Computed values

Task: estimate the RPBE at r²SCAN's lattice result for a vacancy on the Te sublattice paired with a N-on-Te substitution in zinc-blende ZnTe (charge +1, Cs symmetry) (remark: the structure may be metastable in r2SCAN; further local modes may be missing).
Answer: mean distance from N to 4 Zn neighbours (for the defect's N, 64-site cell, one k-point) 1.991 Å

Task: estimate the r²SCAN+rVV10 result for antipolar orthorhombic (Pbca) HfO2 with La on 12.5% of the cation sites and compensating vacancies on 3.12% of the O sites, the dopants filling adjacent cation planes in turn normal to the polar phase's c axis (stress-free, Hf28La4O62 cell) (remark: not checked against measurements).
Answer: calculated band gap (counting any defect levels) 4.43 eV